First-principles data

r2SCAN gives Ru substituting for Si at the coincidence interface of C54 TiSi2(001) with Ti-terminated TiN(111) (substituting on the most compressed Si site, one solute atom per 1.38 nm², matched at 7:19 surface cells, rotated by 4.2°, TiN strained by -3.1% and -3.6%, with a the shortest axis and c the longest) (remark: not checked against measurements; an idealized interface, with no sites tried inside the TiN; may depend strongly on the coverage; the host has moments that may be an artifact; the interface was relaxed in a higher electronic state) a segregation energy relative to a substitutional site in bulk TiSi2 (negative = favorable segregation) of -0.52 eV.